First-principles data

* pristine TiN(100), reaction HfCl4 → HfCl3* + Cl*, 1.16 nm² cell, gas at 10 Pa: transition-state theory on optB88-vdW//r2SCAN+rVV10 (remark: r2SCAN+rVV10 missed its lab check on sticking probabilities) Arrhenius activation energy of the reaction from the adsorbed state (250 °C) 1.51 eV, log10 of the rate constant of the reaction from the adsorbed state in s⁻¹ (250 °C) -1.1, log10 of the reverse rate constant in s⁻¹ (250 °C) 11.2, log10 of the forward rate per site in s⁻¹, ignoring the reverse reaction (250 °C) -1.1
* amorphous SiO2 with 4.1 OH per nm², reaction C5H13O2Si* + H2O → C5H14O3Si + H* at a full inhibitor layer of trimethoxy(propyl)silane (bound by Si(nPr)(OMe)3 + H* → SiC5H13O2* + CH4O; 2.8 per nm²), 1.45 nm² cell, gas at 10 Pa: transition-state theory on HSE06-D3(BJ)//r2SCAN+rVV10 (remark: r2SCAN+rVV10 missed its lab check on layers' densities and losses; one patch of a glass that a learned potential made; the slab has a lower form) Arrhenius activation energy of the reaction from the adsorbed state (250 °C) 1.34 eV, log10 of the rate constant of the reaction from the adsorbed state in s⁻¹ (250 °C) -1.5, log10 of the reverse rate constant in s⁻¹ (250 °C) 4.5, log10 of the reaction probability per collision (250 °C) -14.9
* amorphous Si₃N₄ with 4.3 NH₂ and 4.3 NH per 100 Å² of surface, reaction N-H* + MoO2Br2 → N-MoO2Br* + HBr at a full inhibitor layer of acetic acid (bound by AcOH + NH2* → C2H3O2* + NH3; 4.3 per nm²), 1.16 nm² cell, gas at 10 Pa: transition-state theory on HSE06-D3(BJ)//r2SCAN+rVV10 (remark: not checked against measurements; its edge-sharing tetrahedra may be unusually reactive; one patch of a glass that a learned potential made; the slab has a lower form; with estimated vibrations) Arrhenius activation energy of the reaction from the adsorbed state (400 °C) 1.51 eV, log10 of the rate constant of the reaction from the adsorbed state in s⁻¹ (400 °C) 1.9, log10 of the reverse rate constant in s⁻¹ (400 °C) 9.6, log10 of the reaction probability per collision (400 °C) -7.2
* bare (111) face of copper, reaction C3H7Cl2Si* + H2O → C3H8Cl2Si + OH* at a full inhibitor layer of trichloro(propyl)silane (bound by Si(nPr)Cl3 → SiC3H7Cl2* + Cl*; 2.0 per nm²), 1.48 nm² cell, gas at 10 Pa: transition-state theory on r2SCAN+rVV10 (remark: this method missed its lab check on layers' densities and losses; includes a rearrangement of the surface) Arrhenius activation energy of the reaction from the adsorbed state (250 °C) 1.03 eV, log10 of the prefactor of the reaction from the adsorbed state in s⁻¹ (250 °C) 12.7, log10 of the rate constant of the reaction from the adsorbed state in s⁻¹ (250 °C) 2.8
* bare (110) face of tungsten, reaction Ru(tmm)(CO)3 → C7H5O3Ru* + H* (by C-H scission; Ru(tmm)(CO)3 = tricarbonyl(trimethylenemethane)ruthenium) at a full inhibitor layer of 3-hexyne (bound by hexyne → C6H9* + ½ H2; 3.4 per nm²), less one molecule per cell,, 1.48 nm² cell, gas at 10 Pa: transition-state theory on optB88-vdW//r2SCAN+rVV10 (remark: not checked against measurements; with estimated vibrations) Arrhenius activation energy of the reaction from the adsorbed state (250 °C) 0.89 eV, log10 of the rate constant of the reaction from the adsorbed state in s⁻¹ (250 °C) 4.5, log10 of the reverse rate constant in s⁻¹ (250 °C) 5.2, log10 of the reaction probability per collision (250 °C) -5.5
* amorphous Al₂O₃ with 7.2 OH/nm², reaction [C2H5O]* + MoO2Cl2 → Cl* + [C2H5O]MoO2Cl at a full inhibitor layer of ethanol (bound by EtOH + OH* → C2H5O* + H2O; 5.4 per nm²), 1.11 nm² cell, gas at 10 Pa: transition-state theory on HSE06-D3(BJ)//r2SCAN+rVV10 (remark: not checked against measurements; an unconfirmed saddle; one patch of a glass that a learned potential made; the slab has a lower form; with estimated vibrations) Arrhenius activation energy of the reaction from the adsorbed state (400 °C) 0.38 eV, log10 of the rate constant of the reaction from the adsorbed state in s⁻¹ (400 °C) 10.4, log10 of the reverse rate constant in s⁻¹ (400 °C) 10.7, log10 of the reaction probability per collision (400 °C) -0.9
* amorphous TiO₂ with 4.1 OH/nm², reaction O-H* + Ru(tmm)(CO)3 → O-Ru(CO)3(tmm·H)* (Ru(tmm)(CO)3 = tricarbonyl(trimethylenemethane)ruthenium) at a full inhibitor layer of aniline (bound by aniline + OH* → C6H6N* + H2O; 2.7 per nm²), 1.46 nm² cell, gas at 10 Pa: transition-state theory on optB88-vdW//r2SCAN+rVV10 (remark: not checked against measurements; an unconfirmed saddle; one patch of a glass that a learned potential made; with estimated vibrations) Arrhenius activation energy of the reaction from the adsorbed state (250 °C) 1.40 eV, log10 of the rate constant of the reaction from the adsorbed state in s⁻¹ (250 °C) -1.0, log10 of the reaction probability per collision (250 °C) -9.2
* hydroxylated m-ZrO₂(-111) with 4.5 bridging OH/nm², reaction O-H* + RuCpEt(CO)2 → O-RuEt(CO)2* + CpH (RuCpEt(CO)2 = dicarbonyl(cyclopentadienyl)(ethyl)ruthenium), 1.33 nm² cell, gas at 10 Pa: transition-state theory on HSE06-D3(BJ)//r2SCAN+rVV10 (remark: r2SCAN+rVV10 missed its lab check on sticking probabilities) Arrhenius activation energy of the reaction from the adsorbed state (250 °C) 1.19 eV, log10 of the rate constant of the reaction from the adsorbed state in s⁻¹ (250 °C) 2.0, log10 of the reverse rate constant in s⁻¹ (250 °C) 12.0, log10 of the reaction probability per collision (250 °C) -10.7
* Si(110):H with one Si–H bond per top-layer atom, reaction Si-H* + SiHCl3 → Si-Cl* + SiH2Cl2, 1.25 nm² cell, gas at 10 Pa: transition-state theory on optB88-vdW//r2SCAN+rVV10 (remark: r2SCAN+rVV10 missed its lab check on sticking probabilities) Arrhenius activation energy of the reaction from the adsorbed state (250 °C) 1.83 eV, log10 of the rate constant of the reaction from the adsorbed state in s⁻¹ (250 °C) -5.8, log10 of the reverse rate constant in s⁻¹ (250 °C) -6.5, log10 of the reaction probability per collision (250 °C) -18.7
* amorphous HfO₂ with 6.7 OH/nm², reaction O-H* + HfCp(NMe2)3 → O-Hf(C5H5)(NMe2)2* + HNMe2 (HfCp(NMe2)3 = (cyclopentadienyl)tris(dimethylamido)hafnium) at a full inhibitor layer of butanethiol (bound by BuSH + OH* → C4H9S* + H2O; 3.3 per nm²), less one molecule per cell,, 1.19 nm² cell, gas at 10 Pa: transition-state theory on optB88-vdW//r2SCAN+rVV10 (remark: not checked against measurements; an unconfirmed saddle; one patch of a glass that a learned potential made; with estimated vibrations) Arrhenius activation energy of the reaction from the adsorbed state (250 °C) 0.09 eV, log10 of the rate constant of the reaction from the adsorbed state in s⁻¹ (250 °C) 10.7, log10 of the reaction probability per collision (250 °C) -0.6
* bare (110) face of molybdenum, reaction MoCl5 → MoCl4* + Cl* at a full inhibitor layer of diethyl sulfide (bound by Et2S → C2H5S* + C2H5*; 2.6 per nm²), less one molecule per cell,, 1.54 nm² cell, gas at 10 Pa: transition-state theory on optB88-vdW//r2SCAN+rVV10 (remark: not checked against measurements; an unconfirmed saddle; the inhibitors move aside, over an unknown barrier; the reference layer relaxed to a lower form; with estimated vibrations) Arrhenius activation energy of the reaction from the adsorbed state (400 °C) 0.41 eV, log10 of the rate constant of the reaction from the adsorbed state in s⁻¹ (400 °C) 10.1, log10 of the forward rate per site in s⁻¹, ignoring the reverse reaction (400 °C) 4.1
* amorphous Ta₂O₅ with 4.7 OH/nm², reaction O-H* + MoCl5 → O-MoCl4* + HCl, 1.27 nm² cell, gas at 10 Pa: transition-state theory on optB88-vdW//r2SCAN+rVV10 (remark: r2SCAN+rVV10 missed its lab check on sticking probabilities; a higher saddle may lie on the way; includes a surface proton's move; one patch of a glass that a learned potential made; other bonds change too; the slab has a lower form; with estimated vibrations) Arrhenius activation energy of the reaction from the adsorbed state (250 °C) 0.36 eV, log10 of the rate constant of the reaction from the adsorbed state in s⁻¹ (250 °C) 10.6
* bare (111) face of platinum, reaction Ru(tmm)(CO)3 → Ru(tmm)(CO)2* + CO* (Ru(tmm)(CO)3 = tricarbonyl(trimethylenemethane)ruthenium) at a full inhibitor layer of bis(dimethylamino)dimethylsilane (bound by SiMe2(NMe2)2 → SiC6H17N2* + ½ H2; 1.2 per nm²), 1.67 nm² cell, gas at 10 Pa: transition-state theory on rev-vdW-DF2//r2SCAN+rVV10 (remark: not checked against measurements; with estimated vibrations) Arrhenius activation energy of the reaction from the adsorbed state (250 °C) 0.06 eV, log10 of the rate constant of the reaction from the adsorbed state in s⁻¹ (250 °C) 12.5, log10 of the reverse rate constant in s⁻¹ (250 °C) 3.1, log10 of the reaction probability per collision (250 °C) 0.0
* Cu₂O(100) with 5.6 bridging OH per 100 Å² (model for the native oxide on copper), reaction C5H7O2* + H2O → Hacac + OH* at a full inhibitor layer of acetylacetone (enol) (bound by Hacac + OH* → C5H7O2* + H2O; 2.8 per nm²), 1.43 nm² cell, gas at 10 Pa: transition-state theory on r2SCAN+rVV10 (remark: this method missed its lab check on layers' densities and losses; a higher saddle may lie on the way; the saddle covers only part of the step; the top comes before the co-reactant splits) Arrhenius activation energy of the reaction from the adsorbed state (250 °C) 0.80 eV, log10 of the prefactor of the reaction from the adsorbed state in s⁻¹ (250 °C) 12.5, log10 of the rate constant of the reaction from the adsorbed state in s⁻¹ (250 °C) 4.9, log10 of the reverse rate constant in s⁻¹ (250 °C) 5.7, log10 of the reaction probability per collision (250 °C) -7.2
* bare C54-phase TiSi₂(001), reaction Hf(NMe2)4 → C8H23HfN4* + H* (by C-H scission; Hf(NMe2)4 = tetrakis(dimethylamido)hafnium) at a full inhibitor layer of pyridine (bound by pyridine → C5H4N* + H*; 3.8 per nm²), less one molecule per cell,, 1.57 nm² cell, gas at 10 Pa: transition-state theory on rev-vdW-DF2//r2SCAN+rVV10 (remark: not checked against measurements; from a constrained structure, not a true saddle; its electronic state is in doubt; the slab has a lower form; with estimated vibrations) Arrhenius activation energy of the reaction from the adsorbed state (250 °C) 1.78 eV, log10 of the rate constant of the reaction from the adsorbed state in s⁻¹ (250 °C) -9.0, log10 of the reverse rate constant in s⁻¹ (250 °C) 2.1, log10 of the reaction probability per collision (250 °C) -21.2
* native oxide of molybdenum, modeled as amorphous MoO₃ with 4.1 OH per nm², reaction C6H6N* + H2O → aniline + OH* at a full inhibitor layer of aniline (bound by aniline + OH* → C6H6N* + H2O; 2.7 per nm²), 1.46 nm² cell, gas at 10 Pa: transition-state theory on r2SCAN+rVV10 (remark: this method missed its lab check on layers' densities and losses; from a constrained structure, not a true saddle; one patch of a glass that a learned potential made; with estimated vibrations) Arrhenius activation energy of the reaction from the adsorbed state (250 °C) 0.75 eV, log10 of the prefactor of the reaction from the adsorbed state in s⁻¹ (250 °C) 15.1, log10 of the rate constant of the reaction from the adsorbed state in s⁻¹ (250 °C) 7.9, log10 of the reaction probability per collision (250 °C) -3.5
* bare Ru(0001), reaction [C4H9S]* + AlCl3 → Cl* + [C4H9S]AlCl2* at a full inhibitor layer of butanethiol (bound by BuSH → C4H9S* + ½ H2; 5.7 per nm²), less one molecule per cell,, 1.57 nm² cell, gas at 10 Pa: transition-state theory on optB88-vdW//r2SCAN+rVV10 (remark: not checked against measurements; a higher saddle may lie on the way; an unconfirmed saddle; with estimated vibrations) Arrhenius activation energy of the reaction from the adsorbed state (250 °C) 0.68 eV, log10 of the rate constant of the reaction from the adsorbed state in s⁻¹ (250 °C) 6.5, log10 of the reverse rate constant in s⁻¹ (250 °C) 12.7, log10 of the forward rate per site in s⁻¹, ignoring the reverse reaction (250 °C) 4.3
* amorphous WO3 with 4.1 OH per nm² (a model of tungsten's native oxide), reaction O-H* + Ru(dmpd)2 → O-Ru(dmpd)* + Hdmpd (Ru(dmpd)2 = bis(2,4-dimethylpentadienyl)ruthenium), 1.46 nm² cell, gas at 10 Pa: transition-state theory on optB88-vdW//r2SCAN+rVV10 (remark: r2SCAN+rVV10 missed its lab check on sticking probabilities; a lower path may exist; one patch of a glass that a learned potential made; the saddle may be that of another motion) Arrhenius activation energy of the reaction from the adsorbed state (250 °C) 0.24 eV, log10 of the rate constant of the reaction from the adsorbed state in s⁻¹ (250 °C) 10.8, log10 of the reverse rate constant in s⁻¹ (250 °C) 9.4, log10 of the reaction probability per collision (250 °C) 0.0
* AlN(0001), with NH2 on three in four of the top Al atoms and NH3 on the rest, reaction Mo(C6H6)2 → Mo(C6H6)* + C6H6, 1.00 nm² cell, gas at 10 Pa: transition-state theory on HSE06-D3(BJ)//r2SCAN+rVV10 (remark: r2SCAN+rVV10 missed its lab check on sticking probabilities; a lower path may exist; an upper limit; from a constrained structure, not a true saddle; the polar slab has an unscreened field; with estimated vibrations) Arrhenius activation energy of the reaction from the adsorbed state (250 °C) 2.36 eV, log10 of the rate constant of the reaction from the adsorbed state in s⁻¹ (250 °C) -10.8
* bare (0001) face of cobalt, reaction [C6H5N]H* + HfCl4 → [C6H5N]HfCl3* + HCl at a full inhibitor layer of aniline (bound by aniline → C6H6N* + ½ H2; 2.0 per nm²), 1.47 nm² cell, gas at 10 Pa: transition-state theory on optB88-vdW//r2SCAN+rVV10 (remark: not checked against measurements; from a constrained structure, not a true saddle; the true top may be higher; with estimated vibrations) Arrhenius activation energy of the reaction from the adsorbed state (250 °C) 1.23 eV, log10 of the rate constant of the reaction from the adsorbed state in s⁻¹ (250 °C) 1.2, log10 of the reaction probability per collision (250 °C) 0.0
* amorphous InGaZnO₄ with 6.9 OH/nm², reaction O-H* + Ru(EtCp)2 → O-Ru(EtCp)* + EtCpH (Ru(EtCp)2 = bis(ethylcyclopentadienyl)ruthenium) at a full inhibitor layer of (dimethylamino)trimethylsilane (bound by SiMe3(NMe2) + H* → SiC3H9* + C2H7N; 3.4 per nm²), 1.16 nm² cell, gas at 10 Pa: transition-state theory on HSE06-D3(BJ)//r2SCAN+rVV10 (remark: not checked against measurements; crowded by its periodic images; from a constrained structure, not a true saddle; one patch of a glass that a learned potential made; the slab has a lower form; with estimated vibrations) Arrhenius activation energy of the reaction from the adsorbed state (250 °C) 5.36 eV, log10 of the rate constant of the reaction from the adsorbed state in s⁻¹ (250 °C) -39.0
* H-passivated Ge(100)-2×1 with each dimer atom bonded to one H, reaction Ge-H* + SiH3Me → Ge-SiH2Me* + H2 (SiH3Me = methylsilane), 1.28 nm² cell, gas at 10 Pa: transition-state theory on rev-vdW-DF2//r2SCAN+rVV10 (remark: this method missed its lab check on sticking probabilities; other bonds change too) Arrhenius activation energy of the reaction from the adsorbed state (250 °C) 1.45 eV, log10 of the rate constant of the reaction from the adsorbed state in s⁻¹ (250 °C) -2.3, log10 of the reverse rate constant in s⁻¹ (250 °C) -6.3, log10 of the reaction probability per collision (250 °C) -16.0